Computed values

Task: estimate the r2SCAN+SOC result for tetragonal Pd₂AuZn₃ in P4/mmm.
Answer: average DOS within approximately ±0.4 eV of the Fermi level 0.284 states/eV per atom